Computed values

r2SCAN meta-GGA predicts that the recoil ejection of GeF2 from the surface of clean Ge(100)-p(2×2) (buckled dimers) + 6.3 HF/nm² (GeF$_{2}$ with 2 Ge-Ge bonds to the surface given a translational kick straight out along the normal, its Ge starting 3.38 Å under the highest atom, in a 1.28 nm² cell at 0 K) has a mean length of its Ge–Ge bonds with the surface prior to the kick of 2.42 Å, a pre-kick mean Ge-F bond length in the group of 1.77 Å and a net Bader (AIM) charge on the group in the pre-recoil state of -0.27 e.